First-principles data

GaTe (R-3m)
functional: r2SCAN+rVV10
valence-band separation E_v1 − E_v2: 1.12 eV